Computed values

compound, space group, case, method, remark, vF (Fermi-surface average) [×10⁵ m/s]
KGa, No. 62, "r2SCAN-relaxed structure, b < c < a", PBEsol, -, 4.91
Ru2B3, No. 194, after r2SCAN structural relaxation, LAK, -, 7.35
HfOs2, P63/mmc, r2SCAN structure, PBEsol, -, 2.74
CaZn2Ge2, No. 139, after r2SCAN structural relaxation, r2SCAN, -, 7.90
Sr2Pd, No. 62, r2SCAN-optimized geometry with lattice parameters b < a < c, LAK, -, 3.94
SrNiGe2, No. 63, "at the r2SCAN equilibrium geometry, lattice constants ordered c < a < b", HSE06, -, 7.38
WCoP, No. 62, r2SCAN-optimized geometry with lattice parameters b < a < c, r2SCAN, -, 3.08
LaPt4Ge12, Im-3, r2SCAN structure, r2SCAN+SOC, -, 4.13
L12 ZrPt3, -, after r2SCAN structural relaxation, PBEsol, -, 6.61
ScAuGe, No. 186, after r2SCAN structural relaxation, PBEsol, -, 3.87
Mg2Ir5GeB2, No. 127, after r2SCAN structural relaxation, r2SCAN+SOC, -, 6.81
B1 YTe, -, after r2SCAN structural relaxation, r2SCAN, "without dispersion, so weakly bound layers or chains may lie too far apart; the lattice has imaginary phonons at 295 K in one or more functionals", 8.36
ZrCu2P2, No. 164, after r2SCAN structural relaxation, r2SCAN+SOC, -, 6.38
L12 TiPd3, -, after r2SCAN structural relaxation, HSE06, -, 5.16
Zr2Zn, I4/mmm, r2SCAN structure, r2SCAN, the lattice has imaginary phonons at 295 K in one or more functionals, 4.03
ScNiSn, No. 62, r2SCAN-optimized geometry with lattice parameters b < a < c, HSE06, -, 6.04